Calculated properties

the gas-phase reaction GaCl3(PH3) → GaCl3 + PH3 was studied in CCSD(T)//PBE0-D3(BJ), where its bond dissociation enthalpy at 298 K equals 64.1 kJ/mol.